Computed values

## a-InGaZnO (In:Ga:Zn = 2:2:1), In atom (bonded to 5 O; 2.74 Å from the defect) at interstitial H (charge -1; as H on metal; nearest metals Ga at 1.6 Å, In at 2.7 Å, Zn at 2.8 Å, In at 3.1 Å and Ga at 3.5 Å)
r²SCAN results
remark: not checked against measurements; a learned potential made the glass; usually not the lowest form at this charge; includes a lasting rearrangement of the glass; without the cell's charged background, about 0.2 eV higher per unit of positive charge; with the core hole its sign may differ
In 1s XPS binding energy shift (initial-state approximation) referenced to the mean of all In sites in the defect-free film: 0.41 eV
initial-state ΔBE(In 1s) vs. the same atom without the defect: -0.04 eV

## Cl substituting for Al at the coincidence interface of Al-terminated θ-CuAl2(001) with O-terminated α-quartz SiO2(0001), one solute atom per 1.08 nm², matched at 3:5 surface cells, rotated by 15°, SiO2 strained by 3.5% and -0.4%
r²SCAN results
remark: this method missed its lab check; an idealized interface, with no sites tried inside the SiO2; the partner has distorted; the fracture surfaces are metastable; the conductor would break within itself first; the bare oxygen-rich face may have a lower form
Rice-Wang change in work of separation per solute atom, solute on the CuAl2 fracture surface (negative if embrittling): -0.29 eV
change in interfacial work of separation ΔW_sep per area, solute on the CuAl2 side after fracture: -0.04 J/m2

## amorphous In-Ga-O with In:Ga = 3:1, O atom (bonded to 3 In and 1 Ga; 2.71 Å from the defect) at interstitial H (charge +1; as a hydroxyl; nearest metals In at 2.5 Å, In at 2.7 Å, In at 2.7 Å, Ga at 2.8 Å and Ga at 2.9 Å)
LAK on r2SCAN geometries results
remark: such values missed their lab check; a learned potential made the glass; includes a lasting rearrangement of the glass
oxygen-17 quadrupolar coupling C_Q: -2.30 MHz

## bare Mo(110) surface, reaction [C2H5O]* + Mo(NtBu)2(NMe2)2 → NMe2* + [C2H5O]Mo(NtBu)2(NMe2) (Mo(NtBu)2(NMe2)2 = bis(tert-butylimido)bis(dimethylamido)molybdenum) at a full inhibitor layer of ethanol (bound by EtOH → C2H5O* + ½ H2; 5.9 per nm²), cell footprint 1.54 nm²
rev-vdW-DF2//r2SCAN+rVV10 results
remark: not checked against measurements; from a constrained structure, not a true saddle
E_TS − E(separated reactants): 1.34 eV
ΔE‡ (from the adsorbed state): 1.98 eV

## Mg + Sn system (two neutral atoms in free space), for the lowest-energy unrestricted determinant found
scalar-relativistic r2SCAN results
remark: spin-contaminated, so the true ground state's may differ
net number of unpaired electrons at 0.8 Å: 0.00

## AlN(10-10) fully covered with Al–NH2 and N–H groups (one adsorbate per top-layer Al or N), band of the N-H stretch of hydrogen-bonded NH2 bonded to Al (one mode per cell) at the reacting site after the step N-H* + HfCl4 → N-HfCl3* + HCl, cell covering 0.9 square nanometres
r2SCAN+rVV10 results
remark: not checked against measurements; noisy force constants; the product may have lower forms
IR intensity per cell with the field normal to the surface: 0.7 km/mol

## RhAl(110) in the CsCl structure with 15.9 × 10^14 O atoms/cm², deposited at random and then annealed, 2 structures sampled and averaged, surface repeat unit of 100 Å²
r²SCAN results
remark: not checked against measurements; a wider cell would probably scatter more
k∥-conserving fraction of electron reflection: 0.67
interband reflection probability of electrons: 0.20

## fluorinated monoclinic HfO2(-111), with 18.3 F per nm², ligand transfer F* + AlCl(CH3)2 → Cl* + AlF(CH3)2, which hands Cl to a top Hf atom (originally bonded to 5 F and 3 O), 1.31 nm² cell
transition-state theory on RPBE//r2SCAN+rVV10 results
remark: r2SCAN+rVV10 missed its lab check on barriers; a lower path may exist; the products lie above the transition state; the starting site has a lower form; the surface is metastable, as it has a lower form
log10 of the rate per vacant site in s⁻¹ for barrier crossing from the gas phase, 1 Torr and 150 °C: -12.9
log10 of the rate per vacant site in s⁻¹ for barrier crossing from the gas phase, 1 Torr and 250 °C: -10.6
log10 of the rate per vacant site in s⁻¹ for barrier crossing from the gas phase, 1 Torr and 350 °C: -9.1

## F impurity at the (10-12) symmetric tilt boundary with [1-210] tilt axis in hexagonal close-packed Ru, Ru substitutional site, 1.7 Å off the boundary plane, 1 solute/0.69 nm²
r²SCAN results
remark: this method missed its lab check
dopant or impurity segregation energy, bulk Ru substitutional site as zero (negative if trapped): -0.58 eV

## wurtzite gallium mononitride, Ti interstitial (Ti_i), charge +2, spin 1, about C3v symmetry, nucleus: Ga with 4 N at 1.94 to 1.98 Å, 3.79 Å from the atom with the most spin, mean of 3 alike
PBEsol on HSE06 geometries results
⁶⁹Ga nuclear quadrupole coupling eQV_zz/h: 8.82 MHz
∫(ρ↑ − ρ↓) dV over the atom's Voronoi cell: 0.006 electrons

## bare W(110) surface, reaction Hf(MeCp)2Me(OMe) → Hf(MeCp)2(OMe)* + Me* (Hf(MeCp)2Me(OMe) = methoxo(methyl)bis(methylcyclopentadienyl)hafnium) at a full inhibitor layer of 3-hexyne (bound by hexyne → C6H9* + ½ H2; 3.4 per nm²), 1.48 nm² surface unit cell, gas-phase pressure of 10 Pa
transition-state theory on optB88-vdW//r2SCAN+rVV10 results
remark: not checked against measurements; with estimated vibrations
decadic logarithm of the rate coefficient in s⁻¹ for reaction out of the adsorbed state at 250 °C: -17.5

## the reactant complex of the gas-phase ligand exchange SiHCl3 + Al(C2H5)3 → SiHCl2CH2CH3 + Al(C2H5)2Cl, singlet
PBE0-D3(BJ)//ωB97X-D3(BJ) results
remark: not checked against measurements
H − H(separated reactants) at 298 K: -24.1 kJ mol⁻¹

## α-cristobalite SiO2(101) with 4.9 single silanols per nm², reaction O-SiH(NMe2)2* + NH2 → O-SiH(NMe2)(NMeCH2)* + NH3 (hydrogen abstraction by a radical; following O-H* + SiH(NMe2)3 → O-SiH(NMe2)2* + HNMe2; the grafted Si is bonded to one O of the surface), 1.63 nm² cell
HSE06-D3(BJ)//r2SCAN+rVV10 results
computed thin-slab band gap including surface states before the reaction: 5.27 eV
position of the slab's highest filled level on the vacuum scale prior to the reaction step: -6.13 eV
E_LUMO − E_vac of the slab before reaction: -0.86 eV
computed energy gap of the thin slab including surface states at the reaction's saddle point: 2.76 eV
computed E_LUMO − E_HOMO of the thin slab after the step (surface states counted, any volatile product removed): 3.04 eV
slab HOMO energy vs. vacuum after reaction (any gas-phase product removed): -4.19 eV

## self-supporting (001)-cut sheet of tetragonal anatase (I41/amd) TiO2 made up of 6 layers of cations, 2 by 2 cell, each surface having taken up 3 HF for every 57 Å²
LDA on r2SCAN+rVV10 geometries results
remark: not checked against measurements; sensitive to the arrangement of H
magnitude of the vacuum-level step across the film: 0.00 eV

## In in place of one Co atom 1.9 Å below the ferromagnetic Co(0001) surface
rev-vdW-DF2 results
remark: this method missed its lab check on pure metals
E_f(In_Co) vs. InH3(g) − 3/2 H2(g) and FM solid Co: -0.80 eV
segregation energy E_seg with respect to the same type of site at a depth of 4.0 Å (negative if this site is favoured): 0.15 eV

## 4H-SiC (P63mc), C on Si's site next to N on C's site, 4H polytype, charge +1, on the Si site with 4 C at 1.88 to 1.89 Å and the C site with 4 Si at 1.88 to 1.90 Å, atom: N with 3 Si at 1.78 Å, part of the defect
r²SCAN results
ground-state Bader charge of N: -2.24 e

## reaction Cu(hfac)(vtms)* → Cu(vtms)* + hfac* on Cu(111), hfac: hexafluoroacetylacetonate, vtms: vinyltrimethylsilane, SiC5H12
rev-vdW-DF2 results
remark: this method missed its lab check; the top lies below the separated reactants or products
activation energy from the adsorbed reactant: 0.12 eV
E_a,app (from the gas-phase reactant): -1.09 eV

## amorphous InGaZnO4, O atom (of a hydroxyl; neighbours Zn at 1.94 Å (which has 4 O), In at 2.09 Å (5 O); H at 0.972 Å; 0.97 Å from the defect) at interstitial H (charge +1; as a hydroxyl; nearest metals In at 2.6 Å, Ga at 2.7 Å, Zn at 2.7 Å, Zn at 2.8 Å and Ga at 3.0 Å)
LAK ΔSCF on r2SCAN geometries results
remark: a learned potential made the glass; without the cell's charged background, about 0.2 eV higher per unit of positive charge
O 1s core-level shift (CLS) from the mean O binding energy in the pristine film: 1.20 eV

## Cl-adsorbed OsAl(110) surface in the CsCl structure, 1 Cl atom per cell, surface cell area 102 Å²
LAK + Boltzmann transport results
remark: the same calculation in r2SCAN missed its lab check on pure metals; the bare face reconstructs in this cell
fraction of drift momentum lost in surface scattering, 1 - p (0 if specular): 0.673
current-direction-averaged slope of film resistivity versus inverse thickness per surface, thick-film limit: 7.46 μΩ cm nm
thickness-normalized surface resistivity contribution, Δρ·t per surface, thick film, [001] current direction: 3.64 μΩ cm nm
thickness-normalized surface resistivity contribution, Δρ·t per surface, thick film, [1-10] current direction: 11.28 μΩ cm nm
cross section for diffuse scattering per defect: 11.9 Å²
Δ(ρt) relative to the clean surface, per defect per nm²: 1.32 μΩ cm nm

## aqueous equilibrium [MoO3(OH)]⁻ + HF + H2O ⇌ [MoO3F(H2O)2]⁻
ωB97M-V/SMD//B3LYP-D4 with 12 explicit outer waters results
remark: not checked against measurements, and ωB97M-V/SMD's mean absolute error on binding constants is 1.8 log units
base-10 logarithm of the equilibrium constant at 25 °C: 1.7
standard Gibbs free energy of reaction at 25 °C: -9.5 kJ mol⁻¹

## titanium trialuminide (TiAl3) (I4/mmm, no. 139), Cl interstitial (Cl_i), lowest-energy site, Cl coordinated by 3 Al and 2 Ti, host Al pushed off lattice sites
r²SCAN results
Cl LVM energy (lowest of 3 modes, fixed host): 28 meV
ħω_2 of Cl in the frozen host (ω_1 ≤ ω_2 ≤ ω_3): 47 meV
ħω_max of the three Cl modes (fixed host): 50 meV

## a-InGaZnO (In:Ga:Zn = 3:1:1), O atom (neighbours In at 2.11 Å (which has 6 O), In at 2.13 Å (6 O), In at 2.14 Å (6 O), In at 2.40 Å (6 O)), defect-free, melt-quenched sample 3, broadened by 1 eV, energy scale aligned to the experimental peak of ZnO
LAK with a full core hole on r2SCAN geometries results
remark: not checked against measurements; a learned potential made the glass
O K-edge σ_abs at peak 1 of 2: 0.96 Mb
σ_abs at O K-edge peak 2 of 2: 0.91 Mb

## the reaction cyclo[C(CH2CH3)(SiH3)CHCHCHCH]* → cyclo[C(CH2CH3)(SiH2)CHCHCHCH]* + H* on Ru/Si-terminated CsCl-type RuSi(110)
harmonic transition-state theory on rev-vdW-DF2 results
remark: this method missed its lab check on barriers; it probably has a faster way to split
log10 k_fwd (s⁻¹) at 200 °C: 10.9
log10 k_fwd (s⁻¹) at 300 °C: 11.4
log10 k_fwd (s⁻¹) at 400 °C: 11.7
common logarithm of the rate constant of the back reaction in s⁻¹ per site, at 300 °C and unit coverages: 10.5
log10 of the reactive sticking probability at 300 °C: 0.0

## HF adsorbed on Si(100)-(2×1), with one H on each dimer atom, coverage 0.85 per nm², intact
CCSD(T)-corrected RPA+rSE//r2SCAN+rVV10 results
remark: not checked against measurements
adsorption energy, negative when adsorption is favourable: -0.16 eV